scalar-relativistic ωB97M-V run on isolated neutral Ca–Pt atom pair, lowest-energy electronic solution found, classical scattering integral over the repulsive part of the pair potential, energy as E_CM (remark: not checked against measurements) finished: momentum transfer cross-section σ_mt at a collision energy of 100 eV = 4.20 Å², momentum transfer cross-section σ_mt at a collision energy of 300 eV = 2.70 Å², momentum transfer cross-section σ_mt at a collision energy of 1000 eV = 1.52 Å², momentum transfer cross-section σ_mt at a collision energy of 3000 eV = 0.802 Å²
r2SCAN+rVV10 run on W(110) (clean surface), reaction [C3H7O]* + Hf(NMe2)4 → NMe2* + [C3H7O]Hf(NMe2)3 (Hf(NMe2)4 = tetrakis(dimethylamido)hafnium) at a full inhibitor layer of isopropanol (bound by iPrOH → C3H7O* + ½ H2; 4.0 per nm²), less one molecule per cell,, cell footprint 1.48 nm² (remark: not checked against measurements; from a constrained structure, not a true saddle) finished: saddle-point energy relative to the isolated reactants = 0.62 eV, activation barrier from the adsorbed state = 1.34 eV
DD-r2SCAN run on ordered Hf₀.₅Zr₀.₅O₂ (space group Pc), Mg-for-Hf substitution (MgHf), ordered alloy, ground-state structure in each charge state (remark: not checked against measurements) finished: algebraically smallest eigenvalue of P_ij, the elastic dipole tensor, in the -2 charge state with E_F at the valence-band edge (positive if the crystal expands) = -1.0 eV, P_2 (principal elastic dipole components ordered P_1 ≤ P_2 ≤ P_3, positive = expansive), q = -2, E_F = E_VBM = 5.0 eV, elastic dipole tensor, max. principal value (q = -2, E_F at VBM, > 0 for expansion) = 6.6 eV
hybrid DFT (HSE06) run on low quartz (SiO₂), N-for-O substitution neighboring Cu at an interstitial site (N_O–Cuᵢ), charge -1, spin 1/2, about C1 symmetry, nucleus: Cu with 1 N at 1.90 Å, 1 Si at 2.31 Å and 1 O at 2.36 Å, part of the defect and with the most spin (remark: this charge is never the stable one) finished: Voronoi atomic spin population ρ = 0.304 electrons, atomic s spin population ρ_s (PAW sphere) = 0.091 electrons, net p-electron spin within the atom's projector augmented-wave sphere = 0.035 electrons, atomic d spin population ρ_d (PAW sphere) = -0.015 electrons
DFT (r2SCAN) run on InGaZnO₄ (space group P2/m), Mg-for-Zn substitution neighboring a Sn-for-In substitution (MgZn–SnIn), Ga and Zn arranged in rows, +1 charge state, 6-fold oxygen-coordinated In site, bond lengths 2.17 to 2.23 Å finished: Bader partial charge q on one oxygen atom lying 1.0 Å from the defect center = -1.34 e, Bader partial charge q on one oxygen atom lying 2.1 Å from the defect center = -1.37 e, q_Bader(O) averaged over 2 atoms 2.5 Å from the defect center = -1.29 e, Bader partial charge q on one indium atom lying 2.9 Å from the defect center = 1.94 e, Bader partial charge q on one indium atom lying 3.0 Å from the defect center = 1.94 e, Bader partial charge q on one oxygen atom lying 3.0 Å from the defect center = -1.28 e
CCSD(T)//PBE0-D3(BJ) run on gas-phase reaction BMe2(NHtBu) → BMe2(NH2) + Me2C=CH2 (remark: not checked against measurements) finished: single-step barrier height in enthalpy at 298 K = 341.5 kJ/mol
DFT (r2SCAN) run on Ta₂N (space group P3̄1m), Co diffusion by exchange with a vacancy, Ta-site substitutional–vacancy pair, vacancy also on the Ta site finished: Q_Bader(Co), lowest-energy state = 0.21 e, local magnetic moment on Co in the most stable configuration = 1.64 μ_B, relaxation volume Ω_rel of the lowest-energy state = -8.0 Å³, d_min(Co-N) in the lowest-energy configuration = 2.04 Å
DFT (r2SCAN) run on non-crystalline In–Ga–Zn oxide with [In]:[Ga]:[Zn] = 2:2:1, O atom (bonded to 1 In, 2 Ga and 1 Zn; 4.00 Å from the defect) at interstitial H (charge -1; as H on metal; nearest metals Ga at 1.8 Å, Zn at 1.9 Å, In at 2.0 Å, Ga at 3.3 Å and Zn at 3.7 Å) (remark: such values missed their lab check; a learned potential made the glass; usually not the lowest form at this charge) finished: nuclear quadrupole coupling constant C_Q of ¹⁷O = 4.42 MHz, EFG asymmetry parameter η = 0.63